First-principles data

At the r2SCAN meta-GGA level, an O atom (bonded to 2 In, 1 Ga and 1 Zn; 3.46 Å from the defect) at an O vacancy holding one H (charge -1; as H on metal; the missing O was bonded to 2 In, 1 Ga and 1 Zn; nearest metals In at 1.6 Å, In at 2.0 Å, Zn at 2.2 Å, Ga at 3.3 Å and Ga at 3.4 Å) in amorphous InGaZnO₄ (a-InGaZnO₄) (remark: such values missed their lab check; a learned potential made the glass; metals trap two of the electrons, and in HSE06 such forms are almost never as stable as charge +1) shows a quadrupole coupling C_Q of ¹⁷O of -2.28 MHz and a field-gradient asymmetry η of 0.58.